Task: estimate the HISS result for a Fe substitutional on Hf in ZrHfO4 (space group No. 7) (N↑ − N↓ equivalent to 4 μB at q = +2 and 5 μB at q = +1, higher-lying local minimum at q = +1) (remark: the same atoms are lower as another defect; a lower electronic state was found; the host also self-traps holes; such barriers missed their lab check, and real ones can be far lower).
Answer: classical hole-capture energy barrier from the crossing of the configuration-coordinate curves, initial charge +1 0.06 eV and Marcus barrier for hole capture in charge state +1 0.10 eV

Task: estimate the DFT (r2SCAN) result for N on O's site in HfO2 (space group Pca21) (on the O site with 4 Hf neighbours at a mean 2.18 Å, net spin 0 μB at charge +5 and 1 μB at charge +4, in a metastable form at charge +4) (remark: it has rearranged away from the named sites; one charge is never the lowest (negative U); an unsure charge correction; the carrier changes its orbital on the way; one vibration describes it poorly; a lower structure may be missing; from an extrapolated curve; such barriers missed their lab check, and real ones can be far lower).
Answer: classical electron-capture energy barrier from the crossing of the configuration-coordinate curves, initial charge +5 0.01 eV

Task: estimate the HISS result for a Te substitutional adjacent to a Bi substitutional in Si (N↑ − N↓ equivalent to 0 μB at q = +1 and 1 μB at q = 0) (remark: it has rearranged away from the named sites; depends on the cell's size; from an extrapolated curve; such barriers missed their lab check, and real ones can be far lower).
Answer: classical electron-capture energy barrier from the crossing of the configuration-coordinate curves, initial charge +1 0.02 eV

Task: estimate the DD-r2SCAN result for a Mg substitutional on Si adjacent to a B substitutional on C in 4H-SiC (carbon and silicon sites both quasi-cubic, net magnetic moments of 0 and 1 μB for charge states -1 and -2 respectively, charge state -1 in a metastable configuration) (remark: such barriers missed their lab check, and real ones can be far lower).
Answer: classical electron-capture energy barrier from the crossing of the configuration-coordinate curves, initial charge -1 0.84 eV, Eb (Marcus), electron capture, q = -1 0.89 eV, classical hole-capture energy barrier from the crossing of the configuration-coordinate curves, initial charge -2 2.32 eV and Marcus barrier for hole capture in charge state -2 1.21 eV

Q: What does HISS give for the C interstitial in monoclinic ZrO2 (N↑ − N↓ equivalent to 1 μB at q = +3 and 0 μB at q = +2, higher-lying local minimum at q = +3) (remark: one charge is never the lowest (negative U); such barriers missed their lab check, and real ones can be far lower)?
A: The classical electron-capture energy barrier from the crossing of the configuration-coordinate curves, initial charge +3 is 1.21 eV and the Eb (Marcus), electron capture, q = +3 is 1.44 eV.

Task: estimate the DD-r2SCAN result for Cu on Ti's site in anatase TiO2 (space group I41/amd) (net spin 4 μB at charge +1 and 3 μB at charge 0) (remark: the same atoms are lower as another defect; the host also self-traps holes; from an extrapolated curve; such barriers missed their lab check, and real ones can be far lower).
Answer: classical hole-capture energy barrier from the crossing of the configuration-coordinate curves, initial charge 0 0.00 eV and Marcus barrier for hole capture in charge state 0 0.00 eV

Q: What does HISS give for a P substitutional on N adjacent to a Ca substitutional on Ga in GaN (N↑ − N↓ equivalent to 0 μB at q = +1 and 1 μB at q = 0, higher-lying local minimum at q = +1) (remark: it has rearranged away from the named sites; a lower electronic state was found; one vibration describes it poorly; such barriers missed their lab check, and real ones can be far lower)?
A: The classical electron-capture energy barrier from the crossing of the configuration-coordinate curves, initial charge +1 is 0.00 eV and the classical hole-capture energy barrier from the crossing of the configuration-coordinate curves, initial charge 0 is 0.45 eV.

Q: What does HISS give for a C substitutional on O in sapphire (Al2O3) (N↑ − N↓ equivalent to 1 μB at q = -1 and 0 μB at q = -2, higher-lying local minimum at q = -1) (remark: such barriers missed their lab check, and real ones can be far lower)?
A: The classical electron-capture energy barrier from the crossing of the configuration-coordinate curves, initial charge -1 is 1.58 eV, the Eb (Marcus), electron capture, q = -1 is 1.54 eV and the Marcus barrier for hole capture in charge state -2 is 1.97 eV.